Computed values

| Formula | Symmetry | Method | Remark | Energy of formation [eV per atom] |
|---|---|---|---|---|
| IrNiGe2 | Pmc21 | DFT-r2SCAN | doubtful: it includes the strain energy of another functional's geometry | -0.30 |